{"compound": "aluminum nitride", "system": "W_Al center, charge +2, spin 1/2, about Cs symmetry, nucleus: Al with 4 N at 1.87 to 1.96 Å, 3.23 Å from the atom with the most spin", "method": "DD-PBE0 on HSE06 geometries", "²⁷Al quadrupolar coupling constant [MHz]": 6.27, "N↑ − N↓ in the atom's Voronoi cell [electrons]": 0.013}
{"compound": "α-Al2O3", "space_group": "R-3c", "system": "Ga on Al's site next to Mg on Al's site, charge 0, spin 1/2, about C1 symmetry, nucleus: Al with 6 O at 1.83 to 2.00 Å, 1.95 Å from the atom with the most spin", "method": "r2SCAN on HSE06 geometries", "²⁷Al quadrupolar coupling constant [MHz]": 3.58, "N↑ − N↓ in the atom's Voronoi cell [electrons]": -0.005}